Q: What does transition-state theory on rev-vdW-DF2//r²SCAN+rVV10 give for the reaction Mo(C6H6)* + H2 → MoH(C6H6)* + H* (with that H on an atom that held the fragment) on amorphous Al2O3 with 7.2 OH per nm², carrying the product of Mo(C6H6)2 → Mo(C6H6)* + C6H6 (1.11 nm² cell, gas at 10 Pa) (remark: not checked against measurements; a lower path may exist; one patch of a glass that a learned potential made; the precursor's own reaction is doubtful; the product can fall back, so it assumes a further step that takes 1 s; the saddle may be that of another motion; the slab has a lower form; with estimated vibrations)?
A: The log10 of the net rate per site in s⁻¹, ignoring competing reactions (150 °C) is -21.7, the log10 of the net rate per site in s⁻¹, ignoring competing reactions (250 °C) is -19.7, the log10 of the net rate per site in s⁻¹, ignoring competing reactions (350 °C) is -18.4 and the log10 of the net rate per site in s⁻¹, ignoring competing reactions (450 °C) is -17.4.

Task: estimate the transition-state theory on optB88-vdW//r²SCAN+rVV10 result for the reaction BuCCH → C6H9* + H* (by C-H scission, opening one of the surface's Si-O bonds; BuCCH = 1-hexyne) on OH-terminated amorphous SiO2 (4.1 OH nm⁻²) (1.45 nm² surface unit cell, gas-phase pressure of 10 Pa) (remark: r2SCAN+rVV10 missed its lab check on sticking probabilities; a higher saddle may lie on the way; one patch of a glass that a learned potential made; the product can fall back, so it assumes a further step that takes 1 s; the slab has a lower form; with estimated vibrations).
Answer: log10 of the net rate per site in s⁻¹, ignoring competing reactions (150 °C) -13.6, log10 of the net rate per site in s⁻¹, ignoring competing reactions (250 °C) -12.1, log10 of the net rate per site in s⁻¹, ignoring competing reactions (350 °C) -12.4 and log10 of the net rate per site in s⁻¹, ignoring competing reactions (450 °C) -12.7

Task: estimate the transition-state theory on optB88-vdW//r²SCAN+rVV10 result for the reaction triazole → C2H2N3* + H* (by N-H scission; triazole = 1,2,4-triazole) on bare Ru(0001) (1.01 nm² cell, gas at 10 Pa) (remark: r2SCAN+rVV10 missed its lab check on sticking probabilities; with estimated vibrations).
Answer: log10 of the net rate per site in s⁻¹, ignoring competing reactions (150 °C) 4.5, log10 of the net rate per site in s⁻¹, ignoring competing reactions (250 °C) 4.4, log10 of the net rate per site in s⁻¹, ignoring competing reactions (350 °C) 4.4 and log10 of the net rate per site in s⁻¹, ignoring competing reactions (450 °C) 4.4

Task: estimate the transition-state theory on rev-vdW-DF2//r²SCAN+rVV10 result for the reaction RuCp2 → C10H9Ru* + H* (by C-H scission; RuCp2 = bis(cyclopentadienyl)ruthenium) on clean Mo(110) (1.12 nm² surface unit cell, gas-phase pressure of 10 Pa) (remark: this method missed its lab check on sticking probabilities; assumes that the H is carried off; crowded by its periodic images; the adsorbed molecule has a nearly broken bond).
Answer: log10 of the net rate per site in s⁻¹, ignoring competing reactions (150 °C) 4.2, log10 of the net rate per site in s⁻¹, ignoring competing reactions (250 °C) 4.2, log10 of the net rate per site in s⁻¹, ignoring competing reactions (350 °C) 4.1 and log10 of the net rate per site in s⁻¹, ignoring competing reactions (450 °C) 4.1

Q: What does transition-state theory on ωB97M-V//r²SCAN+rVV10 give for the reaction NH2* + iPrOH → OiPr* + NH3 (iPrOH = isopropanol) on amorphous Si3N4, surface groups: 4.3 NH2/nm² + 4.3 NH/nm² (1.16 nm² surface unit cell, gas-phase pressure of 10 Pa) (remark: r2SCAN+rVV10 missed its lab check on sticking probabilities; its edge-sharing tetrahedra may be unusually reactive; one patch of a glass that a learned potential made; the slab has a lower form; with estimated vibrations)?
A: The log10 of the net rate per site in s⁻¹, ignoring competing reactions (150 °C) is -10.7, the log10 of the net rate per site in s⁻¹, ignoring competing reactions (250 °C) is -8.8, the log10 of the net rate per site in s⁻¹, ignoring competing reactions (350 °C) is -7.6 and the log10 of the net rate per site in s⁻¹, ignoring competing reactions (450 °C) is -6.6.

Q: What does transition-state theory on r²SCAN+rVV10 give for the reaction O-H* + PH2(tBu) → O-PH(tBu)* + H2 (PH2(tBu) = (tert-butyl)phosphine) on amorphous HfO2 with 6.7 OH per nm² (1.19 nm² cell, gas at 10 Pa) (remark: this method missed its lab check on sticking probabilities; one patch of a glass that a learned potential made; other bonds change too; with estimated vibrations)?
A: The log10 of the net rate per site in s⁻¹, ignoring competing reactions (150 °C) is -15.5, the log10 of the net rate per site in s⁻¹, ignoring competing reactions (250 °C) is -12.8, the log10 of the net rate per site in s⁻¹, ignoring competing reactions (350 °C) is -10.9 and the log10 of the net rate per site in s⁻¹, ignoring competing reactions (450 °C) is -9.5.